## Y3Ru2Al9 (Immm), neutral vacancy on the Al sublattice (10-fold site), 42-atom supercell
DFT (r2SCAN) results
mean outward relaxation of the nearest neighbours around the defect: -0.038 Å
largest displacement of a host atom: 0.283 Å

## TiPt4Se10 (P-3m1), neutral Pt vacancy (site 1 of 2), 45-atom cell
r²SCAN+D3(BJ) results
mean outward relaxation of the nearest neighbours around the defect: 0.041 Å
largest displacement of a host atom: 0.371 Å

## Pd3NiCu2 (P4/mmm), neutral vacancy on the Pd sublattice (next to 8 Cu), 24-atom supercell
DFT-PBEsol results
mean outward relaxation of the nearest neighbours around the defect: -0.141 Å
largest displacement of a host atom: 0.141 Å

## Rb2LiAlH6 (P-3m1), neutral vacancy on the Li sublattice, 60-atom supercell
DFT (r2SCAN) results
mean outward relaxation of the nearest neighbours around the defect: 0.129 Å
largest displacement of a host atom: 0.131 Å

## Ta2WMoSe8 (P-6m2), neutral vacancy on the Se sublattice (site 2 of 4), 36-atom supercell
r²SCAN+rVV10 results
mean outward relaxation of the nearest neighbours around the defect: -0.047 Å
largest displacement of a host atom: 0.049 Å

## TaNb2WP4 (Pmm2), neutral vacancy on the Nb sublattice (site 1 of 2), 32-atom supercell
DFT (r2SCAN) results
mean outward relaxation of the nearest neighbours around the defect: -0.056 Å
largest displacement of a host atom: 0.118 Å

## MgY3Sc3Se8 (R-3m), neutral vacancy on the Se sublattice (5-fold site), 30-atom supercell
DFT (r2SCAN) results
mean outward relaxation of the nearest neighbours around the defect: -0.069 Å
largest displacement of a host atom: 0.583 Å

## Ga4BAs5 (I-4), neutral Ga-on-B antisite, 40-atom cell
DFT (r2SCAN) results
mean outward relaxation of the nearest neighbours around the defect: 0.274 Å
largest displacement of a host atom: 0.275 Å

## Y3Cu9Al2 (C2/m), neutral vacancy on the Cu sublattice (6-fold site), 28-atom supercell
DFT (r2SCAN) results
mean outward relaxation of the nearest neighbours around the defect: 0.029 Å
largest displacement of a host atom: 0.221 Å

## HfFe4Pd (F-43m), neutral Hf-on-Pd antisite, 24-atom supercell
DFT (r2SCAN) results
mean outward relaxation of the nearest neighbours around the defect: 0.016 Å
largest displacement of a host atom: 0.090 Å

## InGa5AlAs7 (R3m), neutral Ga vacancy (site 1 of 5), 42-atom cell
DFT (r2SCAN) results
mean outward relaxation of the nearest neighbours around the defect: -0.135 Å
largest displacement of a host atom: 0.196 Å

## Ga3PSb2 (P3m1), neutral vacancy on the Sb sublattice (site 2 of 2), 24-atom supercell
DFT-PBEsol results
mean outward relaxation of the nearest neighbours around the defect: -0.309 Å
largest displacement of a host atom: 0.519 Å

## AuCuIn2Sn4 (P3m1), neutral Sn-on-Cu antisite, 32-atom supercell
DFT (r2SCAN) results
mean outward relaxation of the nearest neighbours around the defect: 0.257 Å
largest displacement of a host atom: 1.023 Å

## CdHg2S3 (I-4m2), neutral Hg vacancy, 30-atom cell
DFT (r2SCAN) results
mean outward relaxation of the nearest neighbours around the defect: -0.153 Å
largest displacement of a host atom: 0.163 Å

## Ga7P2As4Sb (Cm), neutral As-on-Ga antisite (site 2 of 7), 42-atom supercell
DFT-PBEsol results
mean outward relaxation of the nearest neighbours around the defect: 0.122 Å
largest displacement of a host atom: 0.156 Å

## V11Mo (Immm), neutral vacancy on the vanadium sublattice (site 4 of 5), 24-atom supercell
DFT (r2SCAN) results
mean outward relaxation of the nearest neighbours around the defect: -0.145 Å
largest displacement of a host atom: 0.168 Å

## Nb2Mn3Ge (R-3m), neutral vacancy on the Ge sublattice, 24-atom supercell
DFT (r2SCAN) results
mean outward relaxation of the nearest neighbours around the defect: -0.152 Å
largest displacement of a host atom: 0.188 Å

## YNiSn (P31m), neutral Sn-on-Ni antisite (next to 6 Sn and 3 Y), 27-atom cell
DFT (r2SCAN) results
mean outward relaxation of the nearest neighbours around the defect: 0.146 Å
largest displacement of a host atom: 0.234 Å

## TaWV2S8 (P-6m2), neutral S vacancy (site 4 of 4), 36-atom cell
rVV10 results
mean outward relaxation of the nearest neighbours around the defect: -0.019 Å
largest displacement of a host atom: 0.040 Å

## Co7Ni2AgCu2 (Cm), neutral Ag-on-Ni antisite (next to 1 Ag, 7 Co, 3 Cu and 1 Ni), 36-atom supercell
DFT-PBEsol results
mean outward relaxation of the nearest neighbours around the defect: 0.076 Å
largest displacement of a host atom: 0.150 Å

## NiCu5Al2 (P4/mmm), neutral Cu-on-Al antisite (next to 8 Cu and 4 Ni), 32-atom supercell
DFT (r2SCAN) results
mean outward relaxation of the nearest neighbours around the defect: -0.007 Å
largest displacement of a host atom: 0.029 Å

## InGa3Se2S2 (P-3m1), neutral vacancy on the Ga sublattice (next to 1 In and 3 S), 48-atom supercell
r²SCAN+D3(BJ) results
mean outward relaxation of the nearest neighbours around the defect: -0.543 Å
largest displacement of a host atom: 1.200 Å

## YPd2Al3 (P6/mmm), neutral Pd-on-Al antisite, 54-atom supercell
DFT (r2SCAN) results
mean outward relaxation of the nearest neighbours around the defect: 0.016 Å
largest displacement of a host atom: 0.137 Å

## In2Ga5AlP8 (P3m1), neutral vacancy on the Ga sublattice (site 4 of 5), 48-atom supercell
DFT (r2SCAN) results
mean outward relaxation of the nearest neighbours around the defect: -0.060 Å
largest displacement of a host atom: 0.107 Å